Simulation summary

Crystal; Symmetry; Case; Functional; Remark; Result
lithium iodide (LiI); P63mc; -; r2SCAN and r2SCAN+rVV10; signs depend on the cell's orientation; "r33 (electronic contribution) 0.06 pm/V; r13 (electronic contribution) 0.05 pm/V; r51 (electronic contribution) 0.05 pm/V"
zinc tin sulfide (Zn2SnS4); I-42m; -; r²SCAN; signs depend on the cell's orientation; "r63 (electronic contribution) 2.96 pm/V; r41 (electronic contribution) 2.81 pm/V"
C2H14CuF8N2O4V2; P-1; -; r2SCAN+U+rVV10; without LO-TO splitting; top zone-centre optical mode 3445 cm-1
Bi2Ge2S5; P-3m1; -; HSE06; -; "optical permittivity ε_opt 15.1; refractive index n 3.89; Δn 0.924; normal-incidence reflectivity from ε_∞ 0.349; electronic polarizability 41.1 Å³ per formula unit"
Zn2SiF8; C2/m; at 300 K; r²SCAN; -; "κ_lat (a axis) 3.0 W m⁻¹ K⁻¹; κ_L,b 5.2 W m⁻¹ K⁻¹; lattice part of the thermal conductivity along c 3.8 W m⁻¹ K⁻¹"
strontium palladium oxide (Sr4PdO6); R-3c; absolute temperature 300 K; r²SCAN; -; "κ_lat (a axis) 3.4 W m⁻¹ K⁻¹; κ_L,b 3.4 W m⁻¹ K⁻¹; lattice part of the thermal conductivity along c 4.5 W m⁻¹ K⁻¹"
L12 TaRh3; -; -; r²SCAN; -; "high-frequency edge of the phonon DOS 268 cm-1; average phonon frequency 166 cm-1; first-moment Debye temperature 318 K; widest phononic band gap 0 cm-1; ZPE 30.9 meV per atom; constant-volume specific heat (Cv, 298 K) 0.193 J/g·K"
cesium terbium bromide (Cs3Tb2Br9); R-3c; absolute temperature 300 K; r2SCAN+rVV10; -; "κ_lat 0.29 W m⁻¹ K⁻¹; lattice thermal conductivity without isotope scattering 0.29 W m⁻¹ K⁻¹; phonon thermal conductivity for a grain size of 100 nm 0.27 W m⁻¹ K⁻¹; lattice component of thermal diffusivity 0.26 mm²/s; constant-volume volumetric heat capacity ρc_v 1.12 MJ/(m³ K); heat-capacity-weighted anharmonic phonon linewidth as a percentage of frequency 6.4"